First-principles data

- Co₂NiSi₃, thin (112̄0)-oriented layer, about 8 Å thick ({110} on the underlying cubic axes), with Mn for the outermost Co: PBEsol mean nearest-neighbour (NN) spacing 2.326 Å, height difference Δz between the highest and lowest atoms 6.167 Å, distance from a substituent to the closest unsubstituted atom of the slab 2.268 Å